With DFT (r2SCAN), we obtain for Al₈Ge (I4/mmm, #139) a single-crystal elastic constant C11 of 133 GPa, a single-crystal elastic constant C12 of 65.3 GPa, a single-crystal elastic constant C13 of 69.1 GPa, a single-crystal elastic constant C33 of 124 GPa, a single-crystal elastic constant C44 of 35.6 GPa and a single-crystal elastic constant C66 of 24.9 GPa.
With r2SCAN+U, we obtain for NaHf₂VF₁₁ (C2/m, #12) a single-crystal elastic constant C11 of 142 GPa, a single-crystal elastic constant C12 of 13.4 GPa, a single-crystal elastic constant C13 of 60.8 GPa, a single-crystal elastic constant C22 of 131 GPa, a single-crystal elastic constant C23 of 46.6 GPa and a single-crystal elastic constant C33 of 159 GPa.
With DFT (r2SCAN), we obtain for YTi4N6 (Cmcm) a single-crystal elastic constant C11 of 528 GPa, a single-crystal elastic constant C12 of 127 GPa, a single-crystal elastic constant C13 of 137 GPa, a single-crystal elastic constant C22 of 465 GPa, a single-crystal elastic constant C23 of 138 GPa and a single-crystal elastic constant C33 of 368 GPa.
Calculations on C4H10N8O6Sr (P-1) with r2SCAN+rVV10 yield a single-crystal elastic constant C11 of 30.8 GPa, a single-crystal elastic constant C12 of 27.4 GPa, a single-crystal elastic constant C13 of 18.4 GPa, a single-crystal elastic constant C22 of 59.5 GPa, a single-crystal elastic constant C23 of 25.1 GPa and a single-crystal elastic constant C33 of 108 GPa.
Calculations on La₂Ag₄In₅ (Immm, #71) with DFT (r2SCAN) yield a single-crystal elastic constant C44 of 28.8 GPa, a single-crystal elastic constant C55 of 34.8 GPa and a single-crystal elastic constant C66 of 10.8 GPa.
With DFT (r2SCAN), we obtain for CaLaSn2 (Amm2) a single-crystal elastic constant C44 of 22.3 GPa, a single-crystal elastic constant C55 of 19.0 GPa and a single-crystal elastic constant C66 of 48.4 GPa.
With r2SCAN+rVV10, we obtain for CsCaYBr6 (P-31c) a single-crystal elastic constant C11 of 26.5 GPa, a single-crystal elastic constant C12 of 15.6 GPa, a single-crystal elastic constant C13 of 9.9 GPa, a single-crystal elastic constant C33 of 7.5 GPa, a single-crystal elastic constant C44 of 6.5 GPa and a single-crystal elastic constant C15 of 3.7 GPa.
With DFT (r2SCAN), we obtain for Ti5GaSn2 (I4/mcm) a single-crystal elastic constant C11 of 212 GPa, a single-crystal elastic constant C12 of 50.3 GPa, a single-crystal elastic constant C13 of 85.8 GPa, a single-crystal elastic constant C33 of 158 GPa, a single-crystal elastic constant C44 of 57.7 GPa and a single-crystal elastic constant C66 of 78.6 GPa.
Calculations on Hf4GeN2 (Cmcm) with DFT (r2SCAN) yield a single-crystal elastic constant C11 of 327 GPa, a single-crystal elastic constant C12 of 135 GPa, a single-crystal elastic constant C13 of 132 GPa, a single-crystal elastic constant C22 of 296 GPa, a single-crystal elastic constant C23 of 150 GPa and a single-crystal elastic constant C33 of 325 GPa.
With DFT (r2SCAN), we obtain for Rh₅PdPt₆ (Immm, #71) a single-crystal elastic constant C44 of 118 GPa, a single-crystal elastic constant C55 of 125 GPa and a single-crystal elastic constant C66 of 123 GPa.
Calculations on BaFe₂(SeO₃)₄ (P2/c, #13) with r2SCAN+U yield a single-crystal elastic constant C46 of 5.0 GPa.
Calculations on Ti5VC3 (C2/m) with DFT (r2SCAN) yield a single-crystal elastic constant C11 of 374 GPa, a single-crystal elastic constant C12 of 96.0 GPa, a single-crystal elastic constant C13 of 149 GPa, a single-crystal elastic constant C22 of 399 GPa, a single-crystal elastic constant C23 of 95.5 GPa and a single-crystal elastic constant C33 of 374 GPa.